Calculated properties

Q: What does AM05 give for Ge2Si13C (space group Cm)?
A: The density of states within about 0.4 eV of the Fermi energy is 0.067 states/eV per atom.